Calculated properties

Task: estimate the r2SCAN+rVV10//rev-vdW-DF2 result for the reaction Rh(C2H4)2(acac)* → Rh(C2H4)2* + acac* on Rh(111) precovered with 10.2 Si per nm² (1.57 nm² cell, acac: acetylacetonate) (remark: the same calculation in rev-vdW-DF2 missed its lab check on clean surfaces' barriers; the saddle has no imaginary mode on a rigid slab; the surface itself rearranges; the slab's lower magnetic state isn't used; the clean surface's value is doubtful).
Answer: energy of the transition state less that on the clean surface, both relative to the gas -1.57 eV

Q: What does RPBE//rev-vdW-DF2 give for the reaction Ir(C2H4)2(acac)* → Ir(CH3C(O)CC(CH3)O)(C2H4)2* + H* on Ir(111) precovered with 7.4 Si per nm² (1.61 nm² cell, acac: acetylacetonate) (remark: the clean surface's value is doubtful)?
A: The energy of the transition state less that on the clean surface, both relative to the gas is -0.72 eV.